Calculated properties

wurtzite beryllium monoxide [P6$_{3}$mc, No. 186] (+2.4% biaxial strain in the (10-10) plane) was studied in MACE-MPA-0 (machine-learned potential), where its energy relative to the unstrained cell equals 9.948 meV/atom and its mean in-plane stress, positive in tension equals 9.113 GPa. Within DFT-PBE, MnGeO$_{4}$ [Cmmm, No. 65] (+3% shear strain between [001] and [010]) is found to have a largest spin moment on one atom of 2.612 μB, an energy relative to the unstrained cell of 4.200 meV/atom and a shear stress of 4.641 GPa.